DFT results

Q: What does r²SCAN+SOC give for Ti substituting for Ta (site 1 of 2) in Ta3AlB8 [P6/mmm] (1 in 12)?
A: The density of states within about 0.4 eV of the Fermi energy is 0.237 states/eV per atom.

Task: estimate the GGA-PBEsol result for neutral antisite tantalum on the zinc sublattice in Al₂ZnTa [P4/mmm, no. 123] (calculated in a cell of 32 atoms).
Answer: density of states within about 0.4 eV of the Fermi energy 0.415 states/eV per atom

Q: What does WC give for WNb₂Si₃Ge₃ [C2, no. 5]?
A: The density of states within about 0.4 eV of the Fermi energy is 0.326 states/eV per atom.

Q: What does GGA-PBEsol give for a neutral antimony vacancy (5-fold site) in Ni₄PdLa₂Sb₃ [P4̄m2, no. 115] (calculated in a cell of 30 atoms)?
A: The density of states within about 0.4 eV of the Fermi energy is 0.723 states/eV per atom.

Q: What does LDA give for zinc substituting for niobium in WC-type NbN (doped with 5.56% zinc)?
A: The density of states within about 0.4 eV of the Fermi energy is 0.237 states/eV per atom.

Q: What does r²SCAN give for Mo₇V [P4/mmm, no. 123]?
A: The density of states within about 0.4 eV of the Fermi energy is 0.522 states/eV per atom.

Q: What does r²SCAN+D3(BJ)+SOC give for a neutral titanium vacancy in Pt₂Mo₅Ti [P4̄m2, no. 115] (calculated in a cell of 32 atoms)?
A: The density of states within about 0.4 eV of the Fermi energy is 0.931 states/eV per atom.

Q: What does r²SCAN give for Al substituting for Pt (site 2 of 4) in Pt9Sn2Sb [P4/mmm] (1 in 18)?
A: The density of states within about 0.4 eV of the Fermi energy is 0.450 states/eV per atom.

Task: estimate the r²SCAN result for zinc substituting for nickel in Ni₄Si [I4/m, no. 87] (doped with 4.17% zinc).
Answer: density of states within about 0.4 eV of the Fermi energy 1.019 states/eV per atom

Q: What does WC give for Ga substituting for Al (site 3 of 4) in Ti5Mo3Al4N4 [P3m1] (25% Ga)?
A: The density of states within about 0.4 eV of the Fermi energy is 0.552 states/eV per atom.

Task: estimate the TM result for WAs2 [C2/m].
Answer: density of states within about 0.4 eV of the Fermi energy 0.403 states/eV per atom

Q: What does GGA-PBEsol give for a neutral cadmium self-interstitial in ordered CdS₀.₅Se₀.₅ [I4₁/amd, no. 141] (calculated in a cell of 32 atoms)?
A: The density of states within about 0.4 eV of the Fermi energy is 0.098 states/eV per atom.